{"compound": "C", "space_group": "Fd3̄m, No. 227", "system": "substitutional Co atom, charge -2, spin 3/2, about Td symmetry, nucleus: Co with 4 C at 1.78 Å, part of the defect and with the most spin", "method": "hybrid DFT (HSE06)", "remark": "transition-metal guests' couplings missed their lab check; the orbital term is left out, and may be large", "cobalt-59 hyperfine interaction tensor eigenvalue closest to zero [MHz]": -56.4, "principal component of A(⁵⁹Co) with intermediate magnitude [MHz]": -56.4, "⁵⁹Co principal hyperfine coupling constant of largest magnitude [MHz]": -56.4, "core contribution to the ⁵⁹Co Fermi-contact hyperfine constant [MHz]": -138}